Simulation summary

| formula | symmetry | case | theory | remark | result |
|---|---|---|---|---|---|
| NbWS<sub>3</sub>Te | Pm | neutral Nb antisite on the W site, 36-atom host supercell | r2SCAN+D3(BJ) | - | density of states N(E) averaged over approximately E<sub>F</sub> ± 0.4 eV 0.463 states/eV per atom |
| Sc<sub>3</sub>Ge<sub>2</sub> | R-3 | neutral missing Sc atom (13-fold site), 30-atom host supercell | r2SCAN | - | density of states N(E) averaged over approximately E<sub>F</sub> ± 0.4 eV 0.546 states/eV per atom |
| Fe<sub>5</sub>Co<sub>6</sub>Si | Immm | - | r2SCAN | - | density of states N(E) averaged over approximately E<sub>F</sub> ± 0.4 eV 0.384 states/eV per atom; spin polarization ratio near the Fermi energy -27.35 %; Voigt–Reuss–Hill shear modulus 119.9 GPa; E<sub>Hill</sub> 300.9 GPa; max. atomic spin moment m<sub>s</sub> 3.143 μB; Poisson's ratio (Voigt–Reuss–Hill average) 0.255 |
| Hf<sub>3</sub>Nb<sub>4</sub>C<sub>2</sub>N<sub>5</sub> | P1 | P substituting for N (site 3 of 5), 1-in-10 replacement | HSE06 | doubtful: the cells may differ in a second way, such as a distortion that only some of them made, so their differences needn't come from the stated change | density of states N(E) averaged over approximately E<sub>F</sub> ± 0.4 eV 0.202 states/eV per atom |